First-principles data

compound; space group; system; theory; remark; result; lab value
β-potassium borohydride; -; (001) slab, 6.5 Å thick; HISS; -; IP 8.1 eV; -
Mo₃VS₆Se₂; P-6m2; neutral Se vacancy defect (Va_Se), periodic cell with 36 atoms; r2SCAN+rVV10; -; "total spin moment per cell 4.988 μ_B; largest atomic spin magnetic moment 1.698 μ_B"; -
Y₂IrSi₂; C2/m; Ge atom occupying a Si lattice site (GeSi) (next to 1 Ir, 1 Si and 7 Y), site fraction 1/12; r2SCAN+rVV10; doubtful: the average over energy may be far from the value at the Fermi level itself, and can even change the other way; electronic DOS in a window of about ±0.4 eV centered on the Fermi energy 0.546 states/eV per atom; -
MgYZn₄; P6/mmm; Sn atom occupying a Mg lattice site (SnMg), site fraction 1/6; hybrid DFT (HSE06); doubtful: it relaxed to a cell whose proportions differ from the given one's by over 8%; electronic DOS in a window of about ±0.4 eV centered on the Fermi energy 0.350 states/eV per atom; -
rock-salt gallium arsenide; -; -; MS-B86bl; -; calculated bandgap energy 0.0 eV; GaAs (sphalerite, F-43m): band gap 1.43 eV (at Γ)
La₄Sc; -; (110)-cut slab, t_film ≈ 8 Å, surface ∥ parent {100}_cubic, outermost La → Y; vdW-DF3-opt2; -; electronic DOS in a window of about ±0.2 eV centered on the Fermi energy 2.361 states/eV per atom; -
InGa₂AlP₄; P3m1; neutral Ga vacancy defect (VGa) (site 1 of 2), periodic cell with 32 atoms; hybrid DFT (HSE06); doubtful: the moment doesn't fit the electron count, so bands are partly filled on this k-mesh; "calculated largest energy gap near the Fermi level 0.839 eV; calculated highest occupied to lowest unoccupied eigenvalue gap 0.000 eV; total spin moment per cell 2 μ_B; largest atomic spin magnetic moment 0.250 μ_B"; -
InSeO3F; P21/m; -; HSE03; -; electron band mass 0.57 m_e; -
AgCuAu₂Sn₂; Immm; -; DFT-PBEsol; -; formation energy per atom -0.1 eV atom⁻¹; -
CsAuSe₃; C2/c; (001) slab, 10.6 Å thick; DFT (LDA); -; IP 4.9 eV; -
Co₅InAl₄; P4/mmm; (110) slab, 8.0 Å thick; hybrid DFT (HSE06); -; electronic DOS in a window of about ±0.2 eV centered on the Fermi energy 0.333 states/eV per atom; -
Ta₂WMo₃N₄; P4mm; (110) slab, 6.4 Å thick; hybrid DFT (HSE06); -; calculated bandgap energy 0.0 eV; -